Calculated properties

[r2SCAN] (001) Mn₃P surface [Cmcm, orthorhombic], slab thickness = 8.6 Å (remark: not the ground state): work function = 3.82 eV
[r2SCAN] (001) MoTi₂C₃ surface [Pnma, orthorhombic], slab thickness = 9.1 Å: work function = 4.14 eV
[r2SCAN] (001) Al₈Ga₂V surface [P1̄, triclinic], slab thickness = 20.8 Å: work function = 4.37 eV
[PBEsol] (101̄1) Cu₂Pt₂Co surface [R3̄m, rhombohedral], slab thickness = 6.9 Å: work function = 5.15 eV
[optPBE-vdW] ZnCuMg₄, (100)-oriented film, thickness ≈ 13 Å, In substituted for the outermost Mg: work function = 4.29 eV
[PBEsol] (001) TaTiGe surface [I4/mmm, tetragonal], slab thickness = 21.2 Å: work function = 3.69 eV
[r2SCAN] Ga₂Ta₄C, (100)-oriented film, thickness: approx. 7 Å, indexing: ordered cell, substitution: Ti for outermost Ta: work function = 4.27 eV
[r2SCAN] Mn5Al [Cmmm], (100) surface, 3.9 Å film (remark: doubtful): work function = 4.63 eV